formula  space group  case  method  theoretical band gap Eg [eV]
ZrSn2S6  P-3m1  on the lattice of ZrSn2Se6  SG4  1.15
Heusler AlCo₂Ti  -  +3% uniaxial strain along [001]  PBEsol  0.00
monoclinic InPd₂  C2/m  -  HISS  0.00
trigonal OsCrKO₆  P312  -  LDA  0.00
rhombohedral Cu₃Mn₃Se₈  R-3m  spins up-up-down  LDA  0.00
monoclinic benzene (C₆H₆)  -  -3% biaxial strain in the (001) plane  optB88-vdW  4.34
monoclinic Hf₂In₂O₇  C2/m  -  r2SCAN  3.22
beta-krypton difluoride  -  -  GLLB-SC  5.55